orthorhombic Ba2Sn (010) [Pnma], thickness t = 8.3 Å by MACE-MPA-0 (machine-learned potential) -> E_surf 0.41 J/m2
hcp copper (10-11), thickness t = 9.8 Å by LDA (remark: doubtful: it includes the strain energy of another functional's geometry) -> E_surf 1.89 J/m2; vs lab value: Cu (Fm-3m): mean surface energy = 1.67 J/m² (near melting point)
trigonal Cd2SSe (11-20) [P3m1], thickness t = 8.6 Å by Stillinger-Weber (force field) -> E_surf 0.84 J/m2
Au3Cu [Pm-3m], (111) surface, 9.2 Å film by EAM (force field) -> E_surf 1.26 J/m2
rock-salt zinc oxide (001) [Fm-3m], thickness t = 4.3 Å by rSCAN (remark: doubtful: it includes the strain energy of another functional's geometry) -> E_surf 0.85 J/m2
PdSeS [Pca21], (010) surface, 11.7 Å film by PBEsol -> E_surf 0.60 J/m2
rhombohedral Mg2AsI (11-20) [R3m], thickness t = 6.6 Å by LAK (remark: doubtful: it includes the strain energy of another functional's geometry) -> E_surf 0.41 J/m2
face-centered cubic lithium (001), thickness t = 8.6 Å by LDA -> E_surf 0.62 J/m2